[r²SCAN+D3(BJ)] Nb2PtSe6 [C2/m]: atomic volume = 22 Å³ per atom
[DFT-PBEsol] Co4CuRhTi2 [P4/mmm], under an applied pressure of 2.5 GPa: atomic volume = 12 Å³ per atom